Computed values

GGA-PBEsol run on FeCoNi2 (P4mm), (110) surface, 5.2 Å thick film finished: density of electronic states g(E) within roughly 0.2 eV on either side of the Fermi level = 1.313 states/eV per atom, spin polarisation near the Fermi level = -68.25 %, maximum spin magnetic moment on a single atom = 2.904 μB
r²SCAN+D3(BJ) run on silver monoxide (P42/mmc), (101) surface, 11.1 Å thick film finished: density of electronic states g(E) within roughly 0.2 eV on either side of the Fermi level = 0.458 states/eV per atom
LDA run on CdI2-type FeBr2 (P-3m1) finished: density of electronic states g(E) within roughly 0.2 eV on either side of the Fermi level = 1.267 states/eV per atom, ⟨v_F⟩ = 0.819 10⁵ m/s, spin polarisation near the Fermi level = -100 %, maximum spin magnetic moment on a single atom = 3.328 μB; vs expt.: ordered moment = 4.2 μB (for Fe, 4.2 K)
rev-vdW-DF2 run on fcc copper, (311) surface, 14.0 Å thick film finished: density of electronic states g(E) within roughly 0.2 eV on either side of the Fermi level = 0.313 states/eV per atom